Simulation summary

formula  space group  system  theory  remark  result
monoclinic HfO2  -  Ti–vacancy complex (Ti_Hf–V_O), on O bonded to 3 Hf at 2.08 Å on average, magnetization 0 μB per cell at charge +2 and 1 μB per cell at charge +1  r2SCAN meta-GGA  such energies were too low in their lab check  vertical PL energy, conduction band electron captured by the defect at q = +2 1.14 eV; E_abs for electron photoemission to the conduction band from q = +1 (vertical) 2.97 eV
C-type Y2O3  -  Sb at the Y position (Sb_Y), on Y bonded to 6 O at 2.28 Å on average, magnetization 1 μB per cell at charge +1 and 0 μB per cell at charge 0  HISS  one charge is never the lowest (negative U); such values missed their lab check  vertical PL energy, conduction band electron captured by the defect at q = +1 1.62 eV; E_abs for electron photoemission to the conduction band from q = 0 (vertical) 4.74 eV
diamond (C)  -  Ge–H complex (Ge_C–H_i), total spin moment of 0 μB in the +1 charge state and 1 μB in the 0 charge state  HSE06 hybrid DFT  it has rearranged away from the named sites; the pair isn't bound at some charges; such energies were too low in their lab check  vertical PL energy, conduction band electron captured by the defect at q = +1 3.23 eV; E_abs for electron photoemission to the conduction band from q = 0 (vertical) 4.06 eV; photon energy of vertical emission on hole capture at charge 0, if radiative 1.24 eV; vertical valence-band-to-defect transition energy, initial charge +1 2.06 eV
MgO  -  C at the O position (C_O), total spin moment of 2 μB in the 0 charge state and 1 μB in the -1 charge state  r2SCAN meta-GGA  such energies were too low in their lab check  vertical PL energy, conduction band electron captured by the defect at q = 0 1.49 eV; E_abs for electron photoemission to the conduction band from q = -1 (vertical) 3.81 eV; photon energy of vertical emission on hole capture at charge -1, if radiative 1.88 eV; vertical valence-band-to-defect transition energy, initial charge 0 4.20 eV
AlN  -  Os at the Al position (Os_Al), total spin moment of 1 μB in the 0 charge state and 2 μB in the -1 charge state  DD-r2SCAN  such values missed their lab check  vertical PL energy, conduction band electron captured by the defect at q = 0 1.61 eV; E_abs for electron photoemission to the conduction band from q = -1 (vertical) 3.04 eV; photon energy of vertical emission on hole capture at charge -1, if radiative 3.60 eV; vertical valence-band-to-defect transition energy, initial charge 0 5.04 eV
GaN  -  Ca–vacancy complex (Ca_Ga–V_Ga), total spin moment of 0 μB in the 0 charge state and 1 μB in the -1 charge state  r2SCAN meta-GGA  a lower electronic state was found; such energies were too low in their lab check  vertical PL energy, conduction band electron captured by the defect at q = 0 0.33 eV; E_abs for electron photoemission to the conduction band from q = -1 (vertical) 1.96 eV; photon energy of vertical emission on hole capture at charge -1, if radiative 0.41 eV; vertical valence-band-to-defect transition energy, initial charge 0 2.04 eV
CdTe  -  Tc at the Cd position (Tc_Cd), total spin moment of 4 μB in the +1 charge state and 5 μB in the 0 charge state  r2SCAN meta-GGA  the spin is unsure; such energies were too low in their lab check  vertical PL energy, conduction band electron captured by the defect at q = +1 0.73 eV; vertical valence-band-to-defect transition energy, initial charge +1 0.45 eV
beta-Ga2O3  C2/m  Sn on Ga's site next to a vacancy of O, on the Ga site with 4 O neighbours at a mean 1.84 Å and the O site with 3 Ga neighbours at a mean 1.91 Å, net spin 1 μB at charge +2 and 0 μB at charge +1, in a metastable form at charge +2  HSE06 hybrid DFT  one charge is never the lowest (negative U); the pair isn't bound at some charges; the host also self-traps holes; such energies were too low in their lab check  photon energy of vertical emission on hole capture at charge +1, if radiative 0.19 eV; vertical valence-band-to-defect transition energy, initial charge +2 2.17 eV
zinc-blende SiGe  F-43m  interstitial Cu, an ordered alloy, net spin 0 μB at charge +1 and 1 μB at charge 0  r2SCAN meta-GGA  such energies were too low in their lab check  vertical PL energy, conduction band electron captured by the defect at q = +1 0.20 eV; E_abs for electron photoemission to the conduction band from q = 0 (vertical) 0.23 eV; photon energy of vertical emission on hole capture at charge 0, if radiative 0.55 eV; vertical valence-band-to-defect transition energy, initial charge +1 0.58 eV
4H-SiC  P63mc  Cl on C's site next to a vacancy of Si, on the hexagonal site of C and the quasi-cubic site of Si, net spin 1 μB at charge 0 and 0 μB at charge -1  HISS  such values missed their lab check  vertical PL energy, conduction band electron captured by the defect at q = 0 0.91 eV; E_abs for electron photoemission to the conduction band from q = -1 (vertical) 1.84 eV; photon energy of vertical emission on hole capture at charge -1, if radiative 1.84 eV; vertical valence-band-to-defect transition energy, initial charge 0 2.77 eV
HfZrO4  Pc, monoclinic  C–H complex (C_O–H_i), O site, CN = 1 Hf + 2 Zr, ⟨d⟩ = 2.11 Å, M = 0 μB (q = +3) and 1 μB (q = +2), metastable geometry for q = +2  DD-r2SCAN  it has rearranged away from the named sites; one charge is never the lowest (negative U); the host also self-traps holes; such values missed their lab check  photon energy of vertical emission on hole capture at charge +2, if radiative 0.64 eV; vertical valence-band-to-defect transition energy, initial charge +3 5.81 eV
GaAs  -  S–vacancy complex (S_As–V_As), total spin moment of 1 μB in the +1 charge state and 0 μB in the 0 charge state  HISS  one charge is never the lowest (negative U); such values missed their lab check  vertical PL energy, conduction band electron captured by the defect at q = +1 0.68 eV; vertical valence-band-to-defect transition energy, initial charge +1 1.04 eV
β-Si3N4  -  C–Ge complex (C_Si–Ge_Si), spin magnetic moments of 1 and 0 μB in charge states +1 and 0, respectively, metastable in charge state 0  r2SCAN meta-GGA  such energies were too low in their lab check  vertical PL energy, conduction band electron captured by the defect at q = +1 3.48 eV; vertical valence-band-to-defect transition energy, initial charge +1 1.51 eV
InGaZnO4  P2/m  Ga on Zn's site next to a vacancy of Zn, with its cations ordered, net spin 1 μB at charge 0 and 0 μB at charge -1  r2SCAN meta-GGA  one charge is never the lowest (negative U); such energies were too low in their lab check  vertical PL energy, conduction band electron captured by the defect at q = 0 1.24 eV; vertical valence-band-to-defect transition energy, initial charge 0 0.55 eV
wurtzite ZnO  P63mc  In on Zn's site next to a vacancy of Zn, net spin 1 μB at charge 0 and 0 μB at charge -1  DD-r2SCAN  such values missed their lab check  vertical PL energy, conduction band electron captured by the defect at q = 0 1.05 eV; E_abs for electron photoemission to the conduction band from q = -1 (vertical) 2.78 eV; photon energy of vertical emission on hole capture at charge -1, if radiative 0.57 eV; vertical valence-band-to-defect transition energy, initial charge 0 2.30 eV
zinc-blende AlAs  F-43m  Cr on Al's site, net spin 3 μB at charge 0 and 4 μB at charge -1  DD-r2SCAN  such values missed their lab check  vertical PL energy, conduction band electron captured by the defect at q = 0 0.99 eV; E_abs for electron photoemission to the conduction band from q = -1 (vertical) 1.37 eV; photon energy of vertical emission on hole capture at charge -1, if radiative 0.98 eV; vertical valence-band-to-defect transition energy, initial charge 0 1.36 eV
sinoite (Si2N2O)  -  vanadium at the Si position, total spin moment of 0 μB in the +1 charge state and 1 μB in the 0 charge state  DD-r2SCAN  such values missed their lab check  vertical PL energy, conduction band electron captured by the defect at q = +1 4.99 eV; E_abs for electron photoemission to the conduction band from q = 0 (vertical) 6.93 eV; photon energy of vertical emission on hole capture at charge 0, if radiative 1.11 eV; vertical valence-band-to-defect transition energy, initial charge +1 3.06 eV
GaP  -  Co at the Ga position (Co_Ga), total spin moment of 2 μB in the 0 charge state and 3 μB in the -1 charge state  DD-r2SCAN  depends on the cell's size; such values missed their lab check  vertical PL energy, conduction band electron captured by the defect at q = 0 2.04 eV; E_abs for electron photoemission to the conduction band from q = -1 (vertical) 2.15 eV; photon energy of vertical emission on hole capture at charge -1, if radiative 0.20 eV; vertical valence-band-to-defect transition energy, initial charge 0 0.31 eV
monoclinic ZrO2  -  As at the O position (As_O), at the O site with 4 Zr neighbors (average distance 2.21 Å), spin moment 0 μB in the +3 charge state and 1 μB in the +2 charge state, with the +2 charge state in a metastable structure  r2SCAN meta-GGA  it has rearranged away from the named sites; one charge is never the lowest (negative U); the host also self-traps holes; such energies were too low in their lab check  photon energy of vertical emission on hole capture at charge +2, if radiative 2.83 eV
bixbyite In2O3  Ia-3, cubic  F–H complex (F_i–H_i), total spin moment of 1 μB in the +1 charge state and 0 μB in the 0 charge state  HSE06 hybrid DFT  such energies were too low in their lab check  vertical PL energy, conduction band electron captured by the defect at q = +1 1.30 eV
rutile TiO2  -  Ni at the Ti position (Ni_Ti), total spin moment of 0 μB in the 0 charge state and 1 μB in the -1 charge state  HSE06 hybrid DFT  the same atoms are lower as another defect; the spin is unsure; a lower electronic state was found; depends on the cell's size; such energies were too low in their lab check  vertical PL energy, conduction band electron captured by the defect at q = 0 1.90 eV
Si  -  N–Se complex (N_Si–Se_Si), total spin moment of 0 μB in the +1 charge state and 1 μB in the 0 charge state  DD-r2SCAN  depends on the cell's size; such values missed their lab check  vertical PL energy, conduction band electron captured by the defect at q = +1 0.13 eV; E_abs for electron photoemission to the conduction band from q = 0 (vertical) 0.17 eV; photon energy of vertical emission on hole capture at charge 0, if radiative 0.98 eV; vertical valence-band-to-defect transition energy, initial charge +1 1.02 eV
rutile GeO2  -  Cu at the Ge position (Cu_Ge), total spin moment of 2 μB in the -1 charge state and 1 μB in the -2 charge state  HISS  such values missed their lab check  vertical PL energy, conduction band electron captured by the defect at q = -1 1.30 eV; E_abs for electron photoemission to the conduction band from q = -2 (vertical) 3.22 eV; photon energy of vertical emission on hole capture at charge -2, if radiative 1.82 eV; vertical valence-band-to-defect transition energy, initial charge -1 3.74 eV
A-type La2O3  -  C at the O position (C_O), total spin moment of 1 μB in the -1 charge state and 0 μB in the -2 charge state  HSE06 hybrid DFT  the host also self-traps holes; such energies were too low in their lab check  photon energy of vertical emission on hole capture at charge -2, if radiative 2.89 eV; vertical valence-band-to-defect transition energy, initial charge -1 4.35 eV